{"formula": "Li₂Ba₂AsBi", "sg": "P-6m2", "xc": "HSE06", "volume per atom [Å^3/atom]": 30.1}